First-principles data

We ran HSE06 hybrid DFT on a defect pair of a F substitutional on O and a Ca substitutional on La in rhombohedral AlLaO3 in R-3c, #167 and found that its binding energy of the complex (Ca_{La}^0 + F_{O}^+ → (Ca_{La}–F_{O})^+, energy released on pairing) is 0.16 eV and its binding energy of the complex (Ca_{La}^- + F_{O}^+ → (Ca_{La}–F_{O})^0, energy released on pairing) is 0.28 eV.
When a defect pair of an O self-interstitial and a Nb substitutional on Hf in baddeleyite-type HfO2 is calculated with HSE06 hybrid DFT, the binding energy of the complex (Fermi level at the host's own trapped hole's level, energy released on pairing) is -0.39 eV.
We ran r2SCAN meta-GGA on a defect pair of a N substitutional on O and a Ca substitutional on Zr in monoclinic ZrO2 in P2_1/c, #14 (remark: the host may rearrange around Ca_Zr(0); the host may rearrange around N_O(+3)) and found that its binding energy of the complex (Ca_{Zr}^0 + N_{O}^3+ → (Ca_{Zr}–N_{O})^3+, energy released on pairing) is 2.53 eV.
We ran r2SCAN meta-GGA on a defect pair of an O vacancy and a N substitutional on O in α-quartz SiO2 in P3_221, #154 and found that its binding energy of the complex (N_{O}^- + V_{O}^0 → (N_{O}–V_{O})^-, energy released on pairing) is 0.15 eV.
When a defect pair of a substitutional Ga atom and a substitutional Al atom in diamond-cubic Ge is calculated with HSE06 hybrid DFT, the binding energy of the complex (Al_{Ge}^- + Ga_{Ge}^- + 2 h⁺ → (Al_{Ge}–Ga_{Ge})^0, energy released on pairing) is -0.35 eV and the binding energy of the complex (Al_{Ge}^- + Ga_{Ge}^- + h⁺ → (Al_{Ge}–Ga_{Ge})^-, energy released on pairing) is -0.39 eV.
When Hf on Al's site next to a vacancy of O in θ-Al2O3 in C2/m is calculated with r2SCAN meta-GGA (remark: Hf_Al–v_O(+3) is lower with its parts further apart), the binding energy of the complex (Hf_{Al}^+ + V_{O}^2+ → (Hf_{Al}–V_{O})^3+, energy released on pairing) is -1.25 eV.